Calculated properties

Compound & Space group & Theory & Result \\
\hline
Ba4NiRhZn2 & P-6m2 & r²SCAN+rVV10 & mean Bader charge (Ba) 0.76 e; mean Bader charge (Ni) -0.94 e; mean Bader charge (Rh) -1.32 e; mean Bader charge (Zn) -0.40 e \\
Cl8CsKV2 & R-3 & r²SCAN+U+rVV10 shifted to the HSE06 gap & refractive index at long wavelengths 1.68; electronic permittivity 2.84; refractive index at 589 nm 1.72; birefringence at long wavelengths 0.003; birefringence at 589 nm 0.004; Abbe number 26 \\
F6PbYb & C2/m & r2SCAN & mean Bader basin volume (Pb) 18.0 Å³; mean Bader basin volume (Yb) 12.6 Å³; mean Bader basin volume (F) 17.9 Å³ \\
K2AgUCl8 & P2/m & r²SCAN+U & electron density of states mass 9.4 m_e; effective density of conduction states at 300 K 7.3e+20 per cm³; distance to the next conduction band of its spin 0.00 eV; distance to the conduction bottom of the other spin 0.48 eV; hole mass 5.7 m_e; hole density of states mass 5.6 m_e \\
SSeSn & P63mc & r²SCAN+rVV10 & volume 24.6 Å³ per atom \\
AsMn2Ni9 & P4/mmm & r2SCAN & plasma frequency 4.22 eV; rms Fermi velocity 3.72 ×10⁵ m/s; resistivity times mean free path 12.5 ×10⁻¹⁶ Ω m²; lowest plasma frequency 4.05 eV; highest plasma frequency 4.31 eV; resistivity times mean free path along best axis 11.7 ×10⁻¹⁶ Ω m² \\
PPdY & P63/mmc & r2SCAN & nearest neighbours (Pd–P) 2.40 Å; nearest neighbours (Y–Pd) 3.05 Å \\
As2GdPd3 & C2/m & r2SCAN & mean Bader basin volume (Gd) 17.6 Å³; mean Bader basin volume (Pd) 17.6 Å³; mean Bader basin volume (As) 18.4 Å³ \\
Br6CsPbY & P312 & r²SCAN+rVV10 & electrons per atom (filled shells, Cs 5p) 6.0; band centre from the valence band top (filled shells, Cs 5p) -6.69 eV; electrons per atom (filled shells, Pb 6s) 2.0; band centre from the valence band top (filled shells, Pb 6s) -6.09 eV; electrons per atom (filled shells, Pb 6p) 1.3; electrons per atom (filled shells, Y 4d) 1.6 \\
HfRh6Zr5 & C2/m & r2SCAN & interband ε2 (0.5 eV) 49; interband ε2 (0.75 eV) 41; interband ε2 (1 eV) 32; interband ε2 (1.25 eV) 28; interband ε2 (1.5 eV) 26; interband ε2 (2 eV) 22 \\
Rb4CuHg3F12 & I4/mmm & HSE06 & computed band gap with spin-orbit coupling 2.75 eV \\
MgO8S2Zn & P21/c & r²SCAN + spin-orbit coupling & valence spin splitting 0.00 meV; valence spin splitting coefficient α 0.00 eV Å; conduction spin splitting 0.00 meV; conduction spin splitting coefficient α 0.00 eV Å \\